Computed values

With DFT (r2SCAN), we obtain for an O atom (bonded to 3 In and 1 Ga at 1.99 to 2.28 Å) in a-InGaZnO (In:Ga:Zn = 3:2:1) (defect-free, quenched sample 8) (remark: such values missed their lab check; a learned potential made the glass; the sign means little, as η is near 1) a ¹⁷O quadrupole coupling C_Q (eQV_zz/h) of 3.13 MHz and a quadrupolar asymmetry parameter ηQ of 1.

Calculations on an O atom (bonded to 2 Ga and 2 Zn; 2.97 Å from the defect) at interstitial H (charge +1; as a hydroxyl; nearest metals Ga at 2.3 Å, Ga at 2.4 Å, Zn at 2.5 Å, Zn at 2.6 Å and Ga at 3.1 Å) in a-InGaZnO (In:Ga:Zn = 1:4:1) with HSE06 on r2SCAN geometries (remark: such values missed their lab check; a learned potential made the glass) yield a ¹⁷O quadrupole coupling C_Q (eQV_zz/h) of 4.46 MHz.